| formula | symmetry | system | theory | remark | result |
|---|---|---|---|---|---|
| CH3C(CH2)CH3 adsorbed at the Al-terminated γ-TiAl(110) surface | - | - | rev-vdW-DF2 | this method missed its lab check | ΔE_ads (negative for stable adsorption) -0.52 eV; E_form using CH4 gas and H2 gas as references 2.77 eV |
| a-InGaZnO4 model prepared by cooling at 270 K/ps | - | O atom (bonded to 1 In and 2 Zn; 2.59 Å from the defect) at interstitial H (charge -1; as H on metal; nearest metals In at 1.8 Å, Zn at 2.1 Å, In at 2.8 Å, Ga at 3.1 Å and Zn at 3.3 Å) | r²SCAN | not checked against measurements; a learned potential made the glass; usually not the lowest form at this charge; includes a lasting rearrangement of the glass; without the cell's charged background, about 0.2 eV higher per unit of positive charge; with the core hole its sign may differ | initial-state oxygen 1s core-electron binding energy minus its mean value in the film without defects -0.44 eV; initial-state ΔBE(O 1s) vs. the same atom without the defect -0.24 eV |
| m-ZrO2 | - | As at the Zr position (As_Zr), charge 0, spin 1/2, about C1 symmetry, nucleus: O with 1 As at 2.15 Å and 3 Zr at 2.18 to 2.33 Å, 2.15 Å from the atom with the most spin | r²SCAN on HSE06 geometries | this charge is never the stable one | oxygen-17 quadrupole coupling constant (QCC) -3.89 MHz; net spin within the atom's Voronoi cell 0.171 electrons |
| vacancy-compensated Sr-doped Pca2₁ ZrO2, Sr on 6.25% of cation sites and vacancies on 3.12% of O sites | - | biaxially strained (0%) (001) film, one Zr30Sr2O62 special quasi-random supercell, monodomain state, direction 1 the long axis and direction 3 the polar axis, with P measured from fluorite | r²SCAN | not checked against measurements | piezoelectric tensor component e33 -1.38 C/m²; piezoelectric tensor component e31 -1.45 C/m²; piezoelectric tensor component e32 -2.10 C/m²; piezoelectric tensor component e15 -0.41 C/m²; piezoelectric tensor component e24 0.56 C/m² |
| (0001) surface of fluorinated α-Al2O3, 15.3 F atoms/nm² | - | ligand transfer F* + BBr3 → Br* + BFBr2, which hands Br to a top Al atom (originally bonded to 3 O and 3 F), 1.37 nm^2 surface supercell | HSE06-D3(BJ)//r²SCAN+rVV10 | not checked against measurements; a surface atom is also pulled from its site; the product has a lower form | reaction energy from the separated reactants to the separated products 2.07 eV; product desorption energy 0.51 eV |
| monoclinic (P21/c) HfO2 with Ce on 6.25% of the cation sites, with the dopants filling adjacent cation planes in turn, normal to the polar phase's c axis | - | stress-free, Hf30Ce2O64 cell | r²SCAN+rVV10 | not checked against measurements | average high-frequency dielectric constant ε_∞ 4.72 |
| Ni3Sn | P6_3/mmc | - | r²SCAN + Boltzmann transport with electron-phonon scattering | this method missed its lab check | electrical resistivity due to phonon scattering at 295 K, current along a 16.9 micro-ohm cm; phonon-limited electrical resistivity along c at 295 K 6.90 micro-ohm cm; phonon-limited ρ (295 K, from direction-averaged σ) 11.4 micro-ohm cm; λ_mfp at 295 K, from ρλ/ρ_e-ph 11.3 nm |
| B11 TiCu | - | monocrystalline, zero surface specularity, mean over crystallographic orientations | RPBE + a Boltzmann size-effect model | not checked against measurements; its bulk resistivity comes from a calculation that missed its lab check | resistivity of a 5 nm wide square wire at 295 K 42.4 micro-ohm cm; resistivity of a 10 nm wide square wire at 295 K 30.5 micro-ohm cm; resistivity of a 20 nm wide square wire at 295 K 24.6 micro-ohm cm; resistivity of a 50 nm wide square wire at 295 K 21.4 micro-ohm cm |
| wurtzite AlN alloyed with La at 8.33% of the cation sites | - | (0001) film, equibiaxial strain -1%, one SQS realization, cell contents Al44La4N48 | r²SCAN+rVV10 | - | mass per unit volume 3.814 g/cm^3; effective polar-mode frequency perpendicular to the c-axis 603 cm⁻¹; effective frequency of polar phonons polarized along c 543 cm⁻¹ |
| CHF3 on the fully Si–H terminated Si(110) surface | - | molecular adsorption, coverage 0.80 nm⁻² | rev-vdW-DF2//r²SCAN+rVV10 | not checked against measurements | binding energy to the surface (negative if bound) -0.14 eV |
| Mo(CO)6(a) → Mo(CO)5(a) + CO(a) on the molybdenum (110) surface | - | - | harmonic transition-state theory on RPBE//rev-vdW-DF2 | - | log10 k_fwd (s⁻¹) at 200 °C 13.0; log10 k_fwd (s⁻¹) at 300 °C 13.1; log10 k_fwd (s⁻¹) at 400 °C 13.1; log10 k_b (s⁻¹ per site, unit coverages) at 300 °C 5.2; log10 γ at 300 °C, γ = reaction probability per gas-surface collision 0.0 |
| gas-phase reaction GaH2(OiPr) → GaH(OiPr) + H | - | - | r²SCAN-D4//PBE0-D3(BJ) | not checked against measurements | bond dissociation energy at 298 K (as an enthalpy) 320.0 kJ/mol |
| an α-In2Se3-type monolayer of Ga2Se3 | - | at +2% biaxial strain, in a form with sixfold metals and the middle anion centred (AbCaB), on the polar form's lattice | GGA-PBEsol | not checked against measurements | relative energy with respect to the polar structure 441.48 meV per 5-atom cell |
| [Bi(OH)3] species in an aqueous medium | - | TPY-3 geometry, singlet spin state | B3LYP-D4/C-PCM with no outer waters | - | highest ν_harm 3768 cm⁻¹ |
| α-cristobalite SiO2(101) at a hydroxyl coverage of 4.9 nm⁻² (one OH per silanol Si) | - | reaction O-H* + InCl3 → O-InCl2* + HCl (first ligand exchange), slab area 1.63 nm² per cell | r²SCAN+rVV10 | - | change in zero-point energy from the adsorbed initial state to the transition state -0.10 eV; zero-point energy correction to the transition-state energy relative to the separated reactants -0.08 eV; ZPE correction to E_ads (before reaction) 0.02 eV; ZPE contribution to ΔE_rxn (separated products relative to separated reactants) -0.11 eV |
| NH3-mediated Si–O bond hydrolysis in Si(OSiH3)(OH)2–OSiH3 (SiO2 cluster model) in water | - | associative pathway, 3 additional explicit waters, etchant concentration 1 mol/L | ωB97M-V/SMD//B3LYP-D4 | this method missed its lab check; the change with temperature is unreliable | Gibbs free energy barrier at 80 °C (largest rise from the reactants or any preceding minimum) 80.4 kJ/mol; base-10 logarithm of the per-bond Eyring rate in s⁻¹ at 80 °C and an etchant concentration of 1 mol L⁻¹ 1.0 |
| amorphous In-Zn-O with In:Zn = 1:1 | - | metal atom (of those within 4 Å) whose 1s level changes most at interstitial H (charge +1) | LAK ΔSCF on r²SCAN geometries | not checked against measurements; a learned potential made the glass; without the cell's charged background, about 0.2 eV higher per unit of positive charge; some sites aren't minima in HSE06; some sites include a lasting rearrangement of the glass | mean shift in Zn 2p core-electron binding energy (ΔCEBE) across 7 sites where the atom is zinc, measured from that element's average in the defect-free film 0.17 eV; minimum Zn 2p core-level binding-energy shift over 7 Zn sites (relative to the Zn mean in the defect-free film) -0.20 eV; Zn 2p binding energy minus its mean over Zn atoms in the defect-free film, highest of 7 sites where the atom in question is Zn 0.55 eV |
| GeO2 (amorphous) | - | reaction Ge-O + H2O → Ge-OH + H-O of one molecule with one Ge-O bond, for one 1.75 Å Ge–O bond chosen for its low-energy transition state, attacked Ge coordinated by 4 O, leaving O by 2 Ge, Ge–O–Ge angle 126° | rev-vdW-DF2 on r²SCAN+rVV10 geometries | barely checked against measurements; a learned potential made the glass; probably about 0.2 eV too low, to judge by coupled cluster on molecules | reaction barrier measured from the free molecule and the empty glass 0.02 eV; activation energy E_a from the lowest-energy pre-reaction state at the bond 0.61 eV |
| amorphous Ga-Zn-O with Ga:Zn = 5:1 | - | O atom (neighbours Ga at 1.86 Å (which has 3 O), Ga at 1.88 Å (4 O), Zn at 1.97 Å (4 O); 2.98 Å from the defect) at an O vacancy (charge +1; the missing O was bonded to 2 Ga and 1 Zn; nearest metals Ga at 1.5 Å, Zn at 2.3 Å, Ga at 2.4 Å, Ga at 3.0 Å and Zn at 3.5 Å) | HSE06 on r²SCAN geometries | a learned potential made the glass; this form is never the stable one in HSE06 | spin-up minus spin-down s-electron count in the atomic PAW sphere 0.006 electrons; atomic p spin population (PAW sphere) 0.038 electrons |
| dissociation of an isolated SnH3(NCO) molecule into SnH2(NCO) and H⁻ upon capture of a free electron | - | - | B2GP-PLYP-D3(BJ)//ωB97X-D3(BJ) | not checked against measurements | thermochemical threshold at 0 K 2.57 eV |
| the reaction CH3O* → CH3* + O* on Si-terminated Mo3Si(110) | - | - | RPBE//rev-vdW-DF2 | not checked against measurements | ΔE of reaction with adsorbates at infinite separation -0.57 eV |
| RuAl | Pm-3m | dissolved Zn, rich limits set by the pure elements or spontaneous vacancies, ignoring other compounds | r²SCAN | this method missed its lab check; this route is in doubt | equilibrium activation energy for diffusion by the Ru vacancy mechanism, relative to its most stable site (Ru-rich limit) 3.91 eV; activation energy for Al-vacancy-mediated diffusion at equilibrium under Ru-rich conditions, referenced to the most stable site 5.56 eV; activation energy for Ru-vacancy-mediated diffusion at equilibrium under Al-rich conditions, referenced to the most stable site 2.48 eV; equilibrium activation energy for diffusion by the Al vacancy mechanism, relative to its most stable site (Al-rich limit) 9.83 eV |
| gaseous Ni(triaz)2 | - | triaz: 1,3-diisopropyltriazenido | ωB97M-V//PBE0-D3(BJ) | a ground state's spin is unsure | ground-state spin multiplicity, M = 2S + 1 1 |
| Ca + As system (two neutral atoms in free space) | - | lowest-lying state found, measured from the free-atom dissociation limit | scalar-relativistic PBE0 | not checked against measurements | energy relative to the separated atoms at R = 0.2 Å 12001.1 eV; energy relative to the separated atoms at R = 0.25 Å 7313.7 eV; energy relative to the separated atoms at R = 0.3 Å 4744.2 eV; energy relative to the separated atoms at R = 0.35 Å 3256.8 eV; energy relative to the separated atoms at R = 0.4 Å 2339.8 eV; energy relative to the separated atoms at R = 0.45 Å 1690.7 eV |
| the reaction RhO(acac)* → Rh(acac)* + O* on Rh(111) | - | acac: acetylacetonate | harmonic transition-state theory on RPBE//rev-vdW-DF2 | - | log10 k_fwd (s⁻¹) at 200 °C 8.2; log10 k_fwd (s⁻¹) at 300 °C 9.1; log10 k_fwd (s⁻¹) at 400 °C 9.7; log10 k_b (s⁻¹ per site, unit coverages) at 300 °C 10.2 |
| gas-phase oxygen atom transfer reaction MoCl4 + N2O → MoOCl4 + N2 | - | - | PBE0-D3(BJ)//ωB97X-D3(BJ) | the same calculation in ωB97M-V missed its lab check on transition metals' reaction enthalpies | enthalpy of reaction at 298 K -231.5 kJ/mol |
| GaAs(110), with one OH on each top Ga and one H on each top As | - | etch step *Ga + *OH + HBr(g) → *Ga-Br + H2O(g) (HBr turning OH into H2O), 1.35 nm^2 surface supercell | r²SCAN+rVV10 | the saddle covers only a later part of the step; the surface is metastable, as it has a lower form | zero-point energy (ZPE) contribution to the barrier height, relative to the path's starting point 0.01 eV; zero-point energy correction to the transition-state energy, relative to the separated reactants 0.16 eV |
| tBuCOOH adsorbed on amorphous Si3N4 with 4.3 NH2 and 4.3 NH per nm² | - | molecular adsorption, coverage 0.86 nm⁻² | RPBE-D3//r²SCAN+rVV10 | not checked against measurements; one small patch, and a learned potential made the glass; the surface is metastable, as it has a lower form | binding energy to the surface (negative if bound) -1.00 eV |
| H3PO4-assisted hydrolysis of the Si–N bond in the silicon nitride cluster model Si(NH2)2F-NHSiH3 in aqueous solution | - | associative pathway, 3 additional explicit waters, etchant concentration 1 mol/L | ωB97M-V/SMD//B3LYP-D4 | this method missed its lab check; probably overstates the barrier, as another protonated group would leave first; ωB97M-V's Si-N barriers are far below those from measured etch rates | gas-phase electronic contribution to the activation free energy at 25 °C 92.0 kJ/mol; implicit-solvent correction to the activation free energy at 25 °C 3.0 kJ/mol; ZPE part of the Gibbs barrier (25 °C) -4.9 kJ/mol; thermal contribution to the activation enthalpy (excluding zero-point energy) at 25 °C -0.2 kJ/mol; contribution of the entropy of activation to ΔG‡ at 25 °C (−TΔS‡) -0.1 kJ/mol |
| rhombohedral AlF3 | - | Cr interstitial (Cr_i) | DD-RSH-CAM | a lower state may be missing; a further charge may be stable; the carriers may be the host's own; a charge may not be stable; the guest may have taken a host atom's site; this method missed its lab check | highest thermodynamically stable charge state 5 e |
| amorphous In-Ga-Zn oxide (In:Ga:Zn = 2:3:1) | - | H atom (neighbours Ga at 1.58 Å (which has 2 O), In at 2.17 Å (5 O); nearest O at 2.40 and 2.66 Å) at an O vacancy holding two H (charge 0; as two H on metals; the missing O was bonded to 2 In, 1 Ga and 1 Zn; nearest metals In at 1.8 Å, Ga at 2.1 Å, Zn at 2.4 Å, In at 2.4 Å and In at 3.4 Å) | LAK on r²SCAN geometries | such values missed their lab check, which had only other elements; a learned potential made the glass | ²H quadrupolar coupling constant (C_Q) 0.086 MHz; quadrupolar asymmetry 0.07 |
| pristine Cu(111) after an uptake of 4.6 Br atoms nm⁻² | - | recoil ejection of Br from the surface, 0.66 nm² slab at 0 K, Br launched at 3.613 eV along the outward normal from 0.01 Å below the top atom, 3 bonds to substrate Cu, single run | r²SCAN molecular dynamics | - | ΔPE at 17.54 fs 0.51 eV; ΔPE at 38.74 fs 1.33 eV; ΔPE at 64.41 fs 2.05 eV; ΔPE at 90.59 fs 2.51 eV; ΔPE at 126.33 fs 2.78 eV |